DFT results

We ran DD-PBE0 on r2SCAN+rVV10 geometries on MgO:Be (rock salt, 1 Be_Mg in 16 f.u.) (Cm phase under -2% (111) epitaxial strain) (remark: not checked against measurements) and found that its computed VBM–CBM gap is 8.2 eV.

When dicarbonyl(methylcyclopentadienyl)(nitrosyl)molybdenum adsorbed on a full inhibitor layer of butanethiol (bound by BuSH → C4H9S* + ½ H2; 5.9 per nm²), less one molecule per cell, on pristine Mo(110) (1.54 nm² supercell, gas pressure 10 Pa) is calculated with transition-state theory on rev-vdW-DF2//r2SCAN+rVV10 (remark: not checked against measurements; it binds more strongly between the inhibitors; with estimated vibrations), the log10 of the equilibrium site occupancy (fraction of sites) by the intact molecule at 250 °C, neglecting reactions is -11.4.

We ran scalar-relativistic PBE0 on an isolated P⁰–Hg⁰ atom pair (lowest-lying state found, measured from the free-atom dissociation limit) (remark: not checked against measurements) and found that its interaction potential at an internuclear distance of 2 Å is 1.435 eV, its interaction potential at an internuclear distance of 2.2 Å is 0.519 eV, its interaction potential at an internuclear distance of 2.4 Å is 0.048 eV and its interaction potential at an internuclear distance of 2.6 Å is -0.094 eV.

When the dissociation of TiI2* into TiI* and I* on the Si-terminated TiSi(210) surface (lattice parameters b < c < a) is calculated with rev-vdW-DF2, the length of the breaking Ti-I bond in the transition state is 4.50 angstrom, the imaginary frequency of the transition state (magnitude, rigid slab) is 8 cm-1, the transition-state net Bader charge of the adsorbate is -0.10 e and the ZPVE correction to the forward barrier height is -0.02 eV.

When the 24 Zn atoms in amorphous InGaZnO4 (cooled at 3 K/ps) (defect-free, quenched sample 8) is calculated with HSE06 on r2SCAN geometries (remark: such values missed their lab check; a learned potential made the glass), the avg. ⁶⁷Zn QCC magnitude (C_Q, all sites) is 21.7 MHz, the magnitude of the ⁶⁷Zn quadrupole coupling constant C_Q averaged over the 16 atoms with 4 O nearest neighbors is 23.1 MHz and the magnitude of the ⁶⁷Zn quadrupole coupling constant C_Q averaged over the 7 atoms with 5 O nearest neighbors is 19.7 MHz.

When dissociative electron attachment to gas-phase SOBr yielding O⁻ and SBr is calculated with B2GP-PLYP-D3(BJ)//ωB97X-D3(BJ) (remark: not checked against measurements), the thermodynamic threshold energy at 0 K is 3.20 eV.

We ran rev-vdW-DF2 on N(CH3)3* on W(110) (in-plane cell area 1.14 nm²) and found that its work function of the adsorbate-covered surface at 0.9 per nm² is 4.00 eV, its q_Bader per adsorbate (average, 0.9 nm⁻²) is -0.01 e, its work function of the adsorbate-covered surface at 1.8 per nm² is 3.34 eV, its q_Bader per adsorbate (average, 1.8 nm⁻²) is -0.04 e, its work function of the adsorbate-covered surface at 2.6 per nm² is 2.88 eV and its q_Bader per adsorbate (average, 2.6 nm⁻²) is -0.07 e.

When interstitial Mo in tetragonal BaTiO3 (space group P4mm) (in the growth that favours it most, with chemical potentials relative to the elements of 0 eV for Mo) is calculated with r2SCAN with HSE06 band edges (remark: the perfect host is probably unstable at 0 K; a lower state may be missing; an unsure finite-size correction; not checked against measurements), the formation energy in the +6 charge state with the Fermi level at the valence band maximum is -7.71 eV.

We ran transition-state theory on HSE06-D3(BJ)//r2SCAN+rVV10 on the reaction OH* + aniline → NHPh* + H2O on a-Al2O3 slab with 7.2 surface OH per nm² (1.11 nm² supercell, gas pressure 10 Pa) (remark: not checked against measurements; one patch of a glass that a learned potential made; the slab has a lower form) and found that its Arrhenius activation energy for desorption of the gaseous product at 250 °C is 0.50 eV and its log10 k_des (k_des in s⁻¹) for the gaseous product at 250 °C is 10.9.

When a Cl atom (bonded to Si; accepting an H bond from O; one of 3 alike) of intact adsorbed SiCl4 on amorphous HfO2 surface with OH at an areal density of 6.7 nm⁻² (areal coverage of 0.84 per square nanometer) is calculated with r2SCAN+rVV10 (remark: one small patch, and a learned potential made the glass; at best metastable, as a reacted form is lower), the r(Cl-Si) is 2.22 angstrom, the accepted H-bond length (H···acceptor, O donor) is 2.18 angstrom and the vertical position with respect to the top non-H surface atom prior to adsorption is 0.3 angstrom.

When a surface O atom (bonded to Si, and to Zr of the adsorbate; accepting an H bond from O; 0.6 Å below the adsorbate-free surface's top heavy atom; one of 2 alike) beside the adsorbed product of the step O-H* + O-Zr(C5H5)(NMe2)2* → (O)2Zr(C5H5)(NMe2)* + HNMe2 (earlier: ZrCp(NMe2)3 binds at O-H and loses NMe2 as HNMe2) on amorphous SiO2 surface with OH at an areal density of 4.1 nm⁻² (areal coverage of 0.69 per square nanometer) is calculated with r2SCAN+rVV10 (remark: one small patch, and a learned potential made the glass; the surface is metastable, as it has a lower form; the product may have lower forms), the r(O-Si) is 1.61 angstrom, the O–Zr bond length to the adsorbate is 2.04 angstrom and the accepted H-bond length (H···acceptor, O donor) is 1.64 angstrom.

When wurtzite AlN with B on 4.17% of the cation sites ((0001) film at +2% biaxial strain, one quasi-random Al46B2N48 cell, single domain) is calculated with LDA (remark: the same calculation in r2SCAN+rVV10 missed its lab check), the effective piezoelectric coefficient d33,f of a clamped film along the film normal is 6.52 pm/V.

We ran HSE06 on r2SCAN+rVV10 geometries on a free-standing (112)-oriented anatase TiO2 film (I41/amd, 6 cation layers thick) (with 1 adsorbed HCl per face in a 29 Å² surface unit cell) (remark: not checked against measurements; sensitive to the arrangement of H) and found that its absolute difference in E_vac between the top and bottom surfaces is 0.01 eV and its IP − IP_bare (each from the bulk valence band edge and averaged over both faces) is 0.57 eV.

We ran LAK with a full core hole on r2SCAN geometries on an O atom (neighbours Zn at 1.89 Å (which has 4 O), In at 2.06 Å (6 O), In at 2.11 Å (5 O)) in amorphous In-Ga-Zn-O (In:Ga:Zn = 3:1:2) (quenched structure 1, no defects, broadening of 1 eV, energy axis shifted so the ZnO peak matches experiment) (remark: not checked against measurements; a learned potential made the glass) and found that its oxygen K-edge photoabsorption cross section at peak 1 of 2 is 0.71 Mb and its O K-edge XAS peak cross-section (peak 2 of 2) is 0.90 Mb.

We ran PBEsol on rescaled r2SCAN geometries on the F-O pair (F on Cu's site and interstitial O) in Cu (space group Fm-3m) (108-site supercell, 2.73 Å apart, sharing 2 host neighbours, O beside 6 Cu) (remark: not checked against measurements; the interaction reaches far, so further shells and periodic images may matter) and found that its pair binding energy (positive when binding is favorable) is 0.315 eV.

When a Ga atom (bonded to 5 O; 3.67 Å from the defect) at an O vacancy holding two H (charge 0; as two H on metals; the missing O was bonded to 1 In, 1 Ga and 2 Zn; nearest metals Ga at 1.8 Å, Zn at 1.8 Å, Zn at 2.5 Å, In at 2.9 Å and Zn at 3.5 Å) in amorphous In-Ga-Zn-O (In:Ga:Zn = 1:3:6) is calculated with r²SCAN (remark: not checked against measurements; a learned potential made the glass; includes a lasting rearrangement of the glass; with the core hole its sign may differ), the Ga 1s BE shift (initial state only) vs. mean Ga BE of the defect-free film is 0.20 eV and the ΔE_B(Ga 1s, initial state) with respect to the same site in the defect-free cell is -0.31 eV.